Calculated properties

At the r²SCAN level, LiCuVO4 (space group Imma) (at 300 K) shows a frequency below which heat is carried in 100 nm grains (50%) of 111 cm-1 and a frequency below which heat is carried in 100 nm grains (90%) of 427 cm-1. At the r²SCAN+rVV10 level, As₄CdGeIn₂ (space group I4̄2m) (temp. 300 K) shows a frequency below which heat is carried in 100 nm grains (50%) of 47 cm-1 and a frequency below which heat is carried in 100 nm grains (90%) of 113 cm-1. At the r²SCAN level, Be2SeS (space group I-42d) (at 600 K) shows a frequency below which heat is carried in 100 nm grains (50%) of 112 cm-1 and a frequency below which heat is carried in 100 nm grains (90%) of 229 cm-1. At the r²SCAN level, MgNa₂O₄Si (space group Pc) (temp. 300 K) shows a frequency below which heat is carried in 100 nm grains (50%) of 79 cm-1 and a frequency below which heat is carried in 100 nm grains (90%) of 198 cm-1. At the r²SCAN level, DyNaO₈Pd₆ (space group Pm3̄) (temp. 600 K) shows a frequency below which heat is carried in 100 nm grains (50%) of 73 cm-1 and a frequency below which heat is carried in 100 nm grains (90%) of 198 cm-1. At the r²SCAN+rVV10 level, AlSe₃Y (space group Cmc2₁) (temp. 300 K) shows a frequency below which heat is carried in 100 nm grains (50%) of 50 cm-1 and a frequency below which heat is carried in 100 nm grains (90%) of 130 cm-1. According to r²SCAN, BaIn₂O₁₄P₄ (space group C2/c) (temp. 300 K) has a frequency below which heat is carried in 100 nm grains (50%) of 59 cm-1 and a frequency below which heat is carried in 100 nm grains (90%) of 215 cm-1. At the r²SCAN+U level, clinopyroxene Ge₂MnO₆Sr (temp. 300 K) shows a frequency below which heat is carried in 100 nm grains (50%) of 72 cm-1 and a frequency below which heat is carried in 100 nm grains (90%) of 231 cm-1. At the r²SCAN+U level, angelellite (As₂Fe₄O₁₁) (space group P1̄) (temp. 600 K) shows a frequency below which heat is carried in 100 nm grains (50%) of 79 cm-1 and a frequency below which heat is carried in 100 nm grains (90%) of 241 cm-1. According to r²SCAN, Cu₂FeInSe₄ (space group I4̄2m) (temp. 300 K) has a frequency below which heat is carried in 100 nm grains (50%) of 41 cm-1 and a frequency below which heat is carried in 100 nm grains (90%) of 95 cm-1. At the r²SCAN+rVV10 level, Mg₄SSe₂Te (space group P4̄m2) (temp. 300 K) shows a frequency below which heat is carried in 100 nm grains (50%) of 64 cm-1 and a frequency below which heat is carried in 100 nm grains (90%) of 129 cm-1. At the r²SCAN level, AgCr₂Se₄ (space group Fd3̄m) (temp. 600 K) shows a frequency below which heat is carried in 100 nm grains (50%) of 44 cm-1 and a frequency below which heat is carried in 100 nm grains (90%) of 121 cm-1. At the r²SCAN+U level, CoCrMnO₄ (space group P4₁22) (temp. 300 K) shows a frequency below which heat is carried in 100 nm grains (50%) of 99 cm-1 and a frequency below which heat is carried in 100 nm grains (90%) of 218 cm-1. At the r²SCAN level, half-Heusler PdSnTi (temp. 300 K) shows a frequency below which heat is carried in 100 nm grains (50%) of 75 cm-1 and a frequency below which heat is carried in 100 nm grains (90%) of 167 cm-1. At the r²SCAN+U level, CaCoO₈P₂Sr (space group P1̄) (temp. 600 K) shows a frequency below which heat is carried in 100 nm grains (50%) of 54 cm-1 and a frequency below which heat is carried in 100 nm grains (90%) of 243 cm-1. At the r²SCAN+U+rVV10 level, rhombohedral Br₃Cr (temp. 600 K) shows a frequency below which heat is carried in 100 nm grains (50%) of 51 cm-1 and a frequency below which heat is carried in 100 nm grains (90%) of 117 cm-1. According to r²SCAN, Cd₄O₅Zn (space group R3m) (temp. 300 K) has a frequency below which heat is carried in 100 nm grains (50%) of 60 cm-1 and a frequency below which heat is carried in 100 nm grains (90%) of 147 cm-1. At the r²SCAN level, Ba₃MoO₉Rh₂ (space group P6₃/mmc) (temp. 600 K) shows a frequency below which heat is carried in 100 nm grains (50%) of 68 cm-1 and a frequency below which heat is carried in 100 nm grains (90%) of 245 cm-1. According to r²SCAN, Cu₃Sb₄Tb₃ (space group I4̄3d) (temp. 600 K) has a frequency below which heat is carried in 100 nm grains (50%) of 43 cm-1 and a frequency below which heat is carried in 100 nm grains (90%) of 119 cm-1. At the r²SCAN level, Al₅La₃O₁₂ garnet (temp. 600 K) shows a frequency below which heat is carried in 100 nm grains (50%) of 58 cm-1 and a frequency below which heat is carried in 100 nm grains (90%) of 294 cm-1. At the r²SCAN level, ScGaAl2S6 (space group C2/c) (at 300 K) shows a frequency below which heat is carried in 100 nm grains (50%) of 66 cm-1 and a frequency below which heat is carried in 100 nm grains (90%) of 393 cm-1. At the r²SCAN level, AlHfIrRu (space group F4̄3m) (temp. 300 K) shows a frequency below which heat is carried in 100 nm grains (50%) of 93 cm-1 and a frequency below which heat is carried in 100 nm grains (90%) of 166 cm-1. At the r²SCAN+rVV10 level, O₄WZn (space group C2/c) (temp. 600 K) shows a frequency below which heat is carried in 100 nm grains (50%) of 65 cm-1 and a frequency below which heat is carried in 100 nm grains (90%) of 352 cm-1. At the r²SCAN+U level, triclinic CoO₆V₂ (temp. 300 K) shows a frequency below which heat is carried in 100 nm grains (50%) of 81 cm-1 and a frequency below which heat is carried in 100 nm grains (90%) of 255 cm-1. According to r²SCAN+U+rVV10, CdCl2-type Cl₂Ni (temp. 300 K) has a frequency below which heat is carried in 100 nm grains (50%) of 102 cm-1 and a frequency below which heat is carried in 100 nm grains (90%) of 186 cm-1. At the r²SCAN+U level, SrVMoO6 (space group P1) (at 300 K) shows a frequency below which heat is carried in 100 nm grains (50%) of 66 cm-1 and a frequency below which heat is carried in 100 nm grains (90%) of 219 cm-1. At the r²SCAN level, CrMnS₄V (space group Cm) (temp. 600 K) shows a frequency below which heat is carried in 100 nm grains (50%) of 72 cm-1 and a frequency below which heat is carried in 100 nm grains (90%) of 162 cm-1. At the r²SCAN level, tetragonal BLiO₂ (temp. 300 K) shows a frequency below which heat is carried in 100 nm grains (50%) of 192 cm-1 and a frequency below which heat is carried in 100 nm grains (90%) of 426 cm-1. According to r²SCAN+rVV10, Bi₂S₂Te (space group R3m) (temp. 300 K) has a frequency below which heat is carried in 100 nm grains (50%) of 35 cm-1 and a frequency below which heat is carried in 100 nm grains (90%) of 104 cm-1. At the r²SCAN+U level, olivine-type AsLiNiO₄ (temp. 300 K) shows a frequency below which heat is carried in 100 nm grains (50%) of 84 cm-1 and a frequency below which heat is carried in 100 nm grains (90%) of 154 cm-1. At the r²SCAN level, InO (space group I4/mmm) (temp. 300 K) shows a frequency below which heat is carried in 100 nm grains (50%) of 73 cm-1 and a frequency below which heat is carried in 100 nm grains (90%) of 350 cm-1. According to r²SCAN, LiAlSi (space group F-43m) (at 300 K) has a frequency below which heat is carried in 100 nm grains (50%) of 164 cm-1 and a frequency below which heat is carried in 100 nm grains (90%) of 271 cm-1.